- thallium calcium bromide (TlCaBr3) in Pm-3m: r²SCAN (remark: doubtful) directional harmonic mean hole mass ⟨1/m_h*⟩⁻¹ 1.516 m_0
- MoSSe, sheet: GFN1-xTB (tight binding) directional harmonic mean hole mass ⟨1/m_h*⟩⁻¹ 1.582 m_0